DFT results

Within transition-state theory on optB88-vdW//r²SCAN+rVV10 (no better than guessing on published processes), the initial uptake of (cyclopentadienyl)tris(dimethylamido)hafnium after the inhibitor 1-hexyne (100 Pa; a full layer wherever it stays) on bare Cu(111) versus amorphous SiO2 with 4.1 OH per nm² (precursor at 10 Pa) (remark: r2SCAN+rVV10 missed its lab check on sticking probabilities; first steps on ideal surfaces, not a film's selectivity; one patch of a glass that a learned potential made; the slab has a lower form; this approach missed its lab check on selectivity; uptake on Cu(111) is rough) is found to have a log10 of the uptake selectivity for Cu(111) over SiO₂ (ratio of rates) at 150 °C of -0.1, a log10 of the uptake selectivity for Cu(111) over SiO₂ (ratio of rates) at 250 °C of -43.2 and a log10 of the uptake selectivity for Cu(111) over SiO₂ (ratio of rates) at 350 °C of -37.7.